When a neutral vacancy on the tellurium sublattice in GaLaTe₂ in No. 11 (Te-rich) is calculated with DFT-r2SCAN, the formation energy is 2.98 eV.

We ran DFT-r2SCAN on the (210) surface of HfCo5 in F-43m and found that its surface formation energy is 2.48 J/m^2.

When H₂Li₄O₃ in No. 139 is calculated with optB86b-vdW, the magnetic moment per atom is 0.00 μ_B/atom.

When C₄Hf₂NbTa in No. 74 is calculated with DFT-r2SCAN, the formation energy per atom is -0.91 eV atom⁻¹.

We ran RPBE on the (130) face of CoNiSi in No. 26 and found that its RPBE ΔE_ads(*O) is -0.24 eV, its RPBE ΔE_ads(*C) is 1.82 eV and its RPBE adsorption energy of C relative to that of O is 2.06 eV.

When the (0001) surface of B2C3N6 in R-3c is calculated with DFT-r2SCAN, the surface formation energy is 0.02 J/m^2.

We ran TASK on In₂N₁₂Sn₅Zn₅ in No. 8 and found that its calculated difference between the minimum direct gap and the fundamental gap with the TASK functional is 0.00 eV.

We ran DFT-r2SCAN on AsNa₂O₆Sb in No. 74 and found that its magnetic moment per atom is 0.00 μ_B/atom.

We ran DFT-HSE06 on As₂SnSr in No. 15 and found that its calculated direct band gap is 1.21 eV.

When reedmergnerite (BNaO₈Si₃) is calculated with DFT-HSE06, the calculated energy gap is 7.27 eV.

When Al₂Ni₇O₁₀ in No. 2 (ion: Cu, by: interstitial, directions: 1) is calculated with r²SCAN+U (on a learned potential's structures, which DFT didn't relax again where its forces were small, with any size correction from that potential's own relaxations), the interstitial Cu migration barrier along the lowest-energy path is 3.80 eV.

We ran DFT-r2SCAN on the (110) face of BaNaO₆SnTa in No. 216 and found that its surface formation energy is 1.38 J/m^2.